First-principles data

According to ωB97M-V//r²SCAN+rVV10, the reaction O-AlMeCl* + H2O → O-AlCl(OH)* + CH4 (co-reactant's ligand exchange; following O-H* + AlMe2Cl → O-AlMeCl* + CH4; the grafted Al is bonded to one O and one OH of the surface) on OH-terminated α-cristobalite SiO2(101), 4.9 single SiOH/nm² (1.63 nm² cell) (remark: not checked against measurements) has a ΔE_ads before reaction (negative if bound) of -1.04 eV, a ΔE_rxn from the separated reactants to the separated products of -1.42 eV, an energy of reaction from isolated reactants to isolated products, at the best site identified of -1.60 eV, a product-complex energy relative to the separated reactants (products adsorbed, not yet desorbed) of -1.58 eV and a product desorption energy of 0.16 eV.
According to RPBE on r²SCAN+rVV10 geometries, a shorted capacitor of wurtzite AlN (0001) between Pt(110) electrodes (8 cation planes thick, fcc Pt strained to fit the film, abrupt single-domain model) (remark: not checked against measurements; an electrode reconstructed) has an electric field across the film thickness (negative when opposing the polarisation) of -0.8 MV/cm.
According to a mean-field microkinetic model on rev-vdW-DF2 (worse than guessing on published processes), thermal ALD of NiSi2 on Si-terminated NiSi2(111) from Ni(tmeda)Cl2, then SiH4, then H2 (doses: 10 Pa for 2 s then 100 Pa for 10 s then 100 Pa for 10 s, with 5 s purges, tmeda: tetramethylethylenediamine) (remark: this model missed its lab check; growth from the precursor alone may be false; the model has no sink for the precursor's carbon, so any that stays limits growth; some by-products' volatility is assumed; saturation is unsure, as dense layers rebuild the surface; self-limited growth, off the film's composition; the amount may depend on the film's assumed reach) has a net growth per cycle (GPC) of Ni at 400 °C of 12 atoms/nm² and a net growth per cycle (GPC) of Si at 400 °C of 8.5 atoms/nm².
At the HSE06+D3(BJ) level, an O dangling bond (backed by one Hf) with F in place of the O near the interface of amorphous HfO2 on monolayer WS2 (2.0 Å into the amorphous HfO2 from interface 1) (remark: one site in one model; not checked against measurements) shows a passivation reaction energy (negative if exothermic) exchanging atoms with F2 molecules and O2 molecules (Fermi level at mid-gap of monolayer WS2) of -3.13 eV.
According to ωB97X-D3(BJ), gaseous Rh(O)H2⁻ (singlet, anion of: dihydridooxorhodium) has a harmonic vibrational frequency of mode 1 of 6 (ascending order) of 551 cm^-1, a harmonic vibrational frequency of mode 2 of 6 (ascending order) of 558 cm^-1, a harmonic vibrational frequency of mode 3 of 6 (ascending order) of 685 cm^-1, a harmonic vibrational frequency of mode 4 of 6 (ascending order) of 864 cm^-1, a harmonic vibrational frequency of mode 5 of 6 (ascending order) of 2007 cm^-1 and a harmonic vibrational frequency of mode 6 of 6 (ascending order) of 2060 cm^-1.
According to optB88-vdW//r²SCAN+rVV10, the reaction [C4H9O3P]H* + MoO2Cl2 → [C4H9O3P]MoO2Cl* + HCl at a full inhibitor layer of butylphosphonic acid (bound by BuPO3H2 + OH* → PC4H10O3* + H2O; 3.4 per nm²), less one molecule per cell, on amorphous MoO3 with 4.1 OH per nm² (a model of molybdenum's native oxide) (1.46 nm² cell) (remark: not checked against measurements; one patch of a glass that a learned potential made; the reference layer relaxed to a lower form) has an energy of the adsorbed products relative to the separated reactants of -0.63 eV.
At the r²SCAN-D4//ωB97X-D3(BJ) level, the gas-phase insertion pathway from SiHCl3 + SiH2 to SiH2ClSiHCl2 (remark: the same calculation in ωB97M-V missed its lab check on activation energies) shows a 298 K activation enthalpy for the singlet channel measured from the separated-reactant asymptote of -41.1 kJ mol⁻¹.
At the DFT (r2SCAN) level, an O atom (bonded to 1 In, 1 Ga and 1 Zn; 2.79 Å from the defect) at interstitial H (charge -1; as a hydroxyl; nearest metals Ga at 2.4 Å, In at 2.6 Å, In at 2.6 Å, In at 2.6 Å and In at 2.9 Å) in amorphous In-Ga-Zn-O (In:Ga:Zn = 2:2:1) (remark: not checked against measurements; a learned potential made the glass; it may ionize in a larger cell; metals trap two of the electrons, and in HSE06 such forms are almost never as stable as charge +1; without the cell's charged background, about 0.2 eV higher per unit of positive charge; with the core hole its sign may differ) shows an initial-state O 1s binding energy relative to the average for oxygen in the defect-free film of -0.48 eV and an initial-state O 1s core-level shift (CLS) from the same atom's binding energy in the pristine structure of -0.04 eV.